{"formula": "ZnTe", "sg": "P6422", "xc": "HSE06@PBE", "theoretical band gap [eV]": 1.3, "measured": "ZnTe (sphalerite, F-43m): band gap = 2.2 eV"}
{"formula": "tetragonal hafnium zirconate (HfZrO₄)", "sg": "P4̄m2", "case": "under uniaxial strain of +1% in the [110] direction", "xc": "GW (G0W0@PBE)", "theoretical band gap [eV]": 5.8}